Computed values

We ran DFT-r2SCAN on an O vacancy near the interface of amorphous Al2O3 on β-Ga2O3(-201) (1.4 Å into the amorphous Al2O3 from interface 1) (remark: one site in one model; shallow levels aren't counted; a lower structure may be missing) and found that its stable charge with the Fermi level at the VBM of β-Ga2O3 is 2 e and its stable charge with the Fermi level at the CBM of β-Ga2O3 is 0.00 e.
When an O vacancy near the interface of amorphous SiO2 on β-Ga2O3(010) (4.3 Å into the amorphous SiO2 from interface 1, at a site bonded to 2 Si) is calculated with TASK (remark: one site in one model; shallow levels aren't counted; a nearby site is lower; a lower state of another sort isn't counted), the stable charge with the Fermi level at the VBM of β-Ga2O3 is 2 e and the stable charge with the Fermi level at the CBM of β-Ga2O3 is 0.00 e.